Simulation summary

r²SCAN+rVV10 predicts that C12H12Cl2N2Pt (C2/c) has an electron mass 5° off the c-axis of 1.8 m_0, an effective electron mass at 5° to the a* axis of 12 m_0 and an effective electron mass in the b direction of 14 m_0.

r²SCAN+U predicts that CsRb5ZnFeO5 (Cm) has an effective electron mass in the b direction of 0.43 m_0, an effective mass mn* for electrons 10° away from [101] of 0.44 m_0 and an effective mass mn* for electrons 8° away from [101̄] of 0.56 m_0.

r²SCAN+rVV10 gives NdY2In3Se6 (C2/m) an electron effective mass me* along the a direction of 0.48 m_0, an effective electron mass in the b direction of 0.52 m_0 and an electron effective mass perpendicular to the ab plane of 5.8 m_0.

r²SCAN+rVV10 predicts that US₂Br₂ (No. 12) has an effective electron mass at 9° to the a* axis of 9.4 m_0 and an electron mass 9° off the c-axis of 35 m_0.

r²SCAN+rVV10 gives C₁₄H₁₂N₄PbS₂ (No. 7) an electron effective mass along c of 2.1 m_0, an effective electron mass in the b direction of 9.6 m_0 and a conduction-band effective mass along the bc-plane normal of 32 m_0.

r2SCAN predicts that Cs₂PdHg₂H₄ (No. 139) has a conduction-band effective mass parallel to the ab plane of 0.73 m_0 and an electron effective mass along c of 0.056 m_0.

r²SCAN+rVV10 gives SrCa₂BiN (No. 123) a conduction-band effective mass parallel to the ab plane of 0.65 m_0 and an electron effective mass along c of 0.078 m_0.

r2SCAN predicts that Ca₃(PO₄)₂ (No. 14) has an electron mass 7° off the ab-plane normal of 0.55 m_0, an electron m* at 7° relative to the a axis of 0.63 m_0 and an effective electron mass in the b direction of 0.64 m_0.

r²SCAN+rVV10 predicts that RbKAuSb (Ama2) has an electron effective mass me* along the a direction of 0.22 m_0, an electron effective mass along c of 0.62 m_0 and an effective electron mass in the b direction of 0.88 m_0.

r2SCAN gives RhSi₂O(PO₄)₃ (No. 150) an electron effective mass along c of 14 m_0.

r2SCAN predicts that NaYW₂O₈ (No. 82) has a conduction-band effective mass parallel to the ab plane of 1.8 m_0 and an electron effective mass along c of 42 m_0.

r2SCAN gives Pr2(CN2)NBr (Cmmm) an effective electron mass in the b direction of 0.58 m_0, an electron effective mass along c of 0.76 m_0 and an electron effective mass me* along the a direction of 0.85 m_0.

r2SCAN predicts that Cs2(AsF6)Cl (R-3m) has a conduction-band effective mass parallel to the ab plane of 0.90 m_0 and an electron effective mass along c of 2.8 m_0.

r²SCAN+rVV10 gives Ba₅PtAs₂O (No. 36) an electron effective mass me* along the a direction of 0.75 m_0, an electron effective mass along c of 0.79 m_0 and an effective electron mass in the b direction of 4.1 m_0.

r²SCAN+U predicts that HgFePuO6 (P-31c) has a conduction-band effective mass parallel to the ab plane of 1.8 m_0 and an electron effective mass along c of 2.6 m_0.

r2SCAN predicts that BiAu5S4 (P-1) has an effective mass mn* for electrons 12° away from [111̄] of 0.22 m_0, an effective mass mn* for electrons 21° away from [101] of 0.46 m_0 and an effective mass mn* for electrons 14° away from [11̄1̄] of 0.52 m_0.

r²SCAN+U gives NiGaTeO6 (P-31c) a conduction-band effective mass parallel to the ab plane of 6.2 m_0 and an electron effective mass along c of 8.0 m_0.

r²SCAN+rVV10 predicts that CsTlOsO4 (I-4) has a conduction-band effective mass parallel to the ab plane of 4.2 m_0 and an electron effective mass along c of 4.6 m_0.

r²SCAN+U gives MnFe(PO₄)₂ (No. 31) an electron effective mass me* along the a direction of 0.91 m_0, an effective electron mass in the b direction of 2.8 m_0 and an electron effective mass along c of 6.0 m_0.

r2SCAN predicts that RbSrF₃ (No. 127) has a conduction-band effective mass parallel to the ab plane of 0.51 m_0 and an electron effective mass along c of 0.57 m_0.

r2SCAN predicts that Cs₃ErF₆ (No. 12) has an effective electron mass at 4° to the a* axis of 0.45 m_0, an effective electron mass in the b direction of 0.48 m_0 and an electron mass 4° off the c-axis of 0.56 m_0.

r²SCAN+rVV10 gives Cs₂AuH (No. 63) an electron effective mass along c of 0.42 m_0, an electron effective mass me* along the a direction of 0.51 m_0 and an effective electron mass in the b direction of 2.6 m_0.

r²SCAN+rVV10 gives CsLaSe₄ (No. 125) a conduction-band effective mass parallel to the ab plane of 0.38 m_0 and an electron effective mass along c of 2.6 m_0.

r²SCAN+rVV10 predicts that C₄H₉Br₂NO₂Pb₂ (No. 2) has an effective mass mn* for electrons 7° away from [011̄] of 0.55 m_0, an electron m* at 19° relative to the a axis of 3.2 m_0 and an effective mass mn* for electrons 21° away from [11̄1̄] of 44 m_0.